Calculated properties

## nitrogen substituting for oxygen in amorphous InGaZnO₄ with a low density of 4.75 g/cm³, at an O site originally bonded to Ga at 1.83 Å, Zn at 2.00 Å, In at 2.06 Å
HSE results
remark: a learned potential made the glass; not checked against measurements, and a related check on crystals missed; the RPA puts such levels lower in energy; one site in one model
Ec − ε(-/+): 0.97 eV